Calculated properties

At the r2SCAN level, Hf3Nb2Ga3 in P63/mcm shows a one-dimensional rms displacement of Hf atoms at 0 K of 0.030 Å, a one-dimensional rms displacement of Nb atoms at 0 K of 0.033 Å and a one-dimensional rms displacement of Ga atoms at 0 K of 0.039 Å.

At the r2SCAN level, K2Ca(SO4)2·H2O in P21/m shows a one-dimensional rms displacement of K atoms at 0 K of 0.064 Å, a one-dimensional rms displacement of Ca atoms at 0 K of 0.051 Å, a one-dimensional rms displacement of H atoms at 0 K of 0.138 Å, a one-dimensional rms displacement of S atoms at 0 K of 0.046 Å and a one-dimensional rms displacement of O atoms at 0 K of 0.069 Å.

At the r2SCAN level, CaMg3O4 in Cmmm shows a one-dimensional rms displacement of Ca atoms at 0 K of 0.041 Å, a one-dimensional rms displacement of Mg atoms at 0 K of 0.050 Å and a one-dimensional rms displacement of O atoms at 0 K of 0.054 Å.

At the r2SCAN level, arsenopyrite-type rhodium diphosphide in P21/c shows a one-dimensional rms displacement of Rh atoms at 0 K of 0.029 Å and a one-dimensional rms displacement of P atoms at 0 K of 0.042 Å.

At the r2SCAN level, La2ThS5 in Pnma shows a one-dimensional rms displacement of La atoms at 0 K of 0.036 Å, a one-dimensional rms displacement of Th atoms at 0 K of 0.030 Å and a one-dimensional rms displacement of S atoms at 0 K of 0.052 Å.

At the r2SCAN level, Sc4Ir7Si6 in Im-3m shows a one-dimensional rms displacement of Sc atoms at 0 K of 0.048 Å, a one-dimensional rms displacement of Ir atoms at 0 K of 0.027 Å and a one-dimensional rms displacement of Si atoms at 0 K of 0.045 Å.

At the r2SCAN level, Ruddlesden–Popper Ba3Sn2O7 shows a one-dimensional rms displacement of Ba atoms at 0 K of 0.035 Å, a one-dimensional rms displacement of Sn atoms at 0 K of 0.029 Å and a one-dimensional rms displacement of O atoms at 0 K of 0.061 Å.

At the r2SCAN level, B13N2 in C2/m shows a one-dimensional rms displacement of B atoms at 0 K of 0.051 Å and a one-dimensional rms displacement of N atoms at 0 K of 0.045 Å.